optB86b-vdW run on ordered AlAs0.25Sb0.75 (I-42m), neutral antimony monovacancy (V_Sb) (site 3 of 3), 32-atom simulation cell, with respect to the elemental phases (remark: doubtful: it includes the strain energy of another functional's geometry) finished: formation energy = 3.32 eV
PBEsol run on In4BiCuSe8 (R3m), neutral indium monovacancy (V_In) (4-fold site), 28-atom simulation cell, with respect to the elemental phases finished: formation energy = 2.50 eV
PET-MAD-S 1.6 (machine-learned potential) run on GaZnAg6 (P4/mmm), neutral interstitial zinc (Zn_i), 32-atom simulation cell, with respect to the elemental phases finished: formation energy = 1.45 eV
PET-OMat-S (machine-learned potential) run on ordered Hf0.75Ti0.25S1.25Se0.75, neutral hafnium monovacancy (V_Hf) (site 2 of 3) in a sheet, 36-atom simulation cell, with respect to the elemental phases finished: formation energy = 6.72 eV